[PBE+D3(BJ)] BiSbTe₃ in P2/m, nanosheet, 1 layer thick: average nearest-neighbor distance = 3.037 angstrom, distance between the outermost atomic planes = 7.537 angstrom, unit-cell edge length a = 4.286 angstrom, length of lattice vector b = 7.449 angstrom
[DFT-LDA] Ga₂CrMn in Fm3̄m, (110) surface, t_film = 8.2 Å: average nearest-neighbor distance = 2.515 angstrom, slab thickness between the outermost nuclei = 6.681 angstrom, shortest interatomic contact = 2.493 angstrom
[DFT (PBEsol)] TiVSi2 in Immm, (100) surface, 6.8 Å film: average nearest-neighbor distance = 2.504 angstrom, slab thickness between the outermost nuclei = 5.230 angstrom, shortest interatomic contact = 2.423 angstrom
[DFT (PBEsol)] bcc elemental iron, (001) surface, t_film = 12.6 Å: average nearest-neighbor distance = 2.404 angstrom, slab thickness between the outermost nuclei = 11.12 angstrom, shortest interatomic contact = 2.398 angstrom